DFT results

formula & system & method & remark & segregation energy from its most stable site in bulk Mo (negative if bound) [eV] \\
\hline
interstitial C at the asymmetric 48.9° grain boundary (1 -4 0)/(-10 -2 7) (Σ51) in bcc Mo & site ranked 104 of 123 from the most stable by a learned potential, 0.81 solute atoms per nm² & RPBE & not checked against measurements & -0.14 \\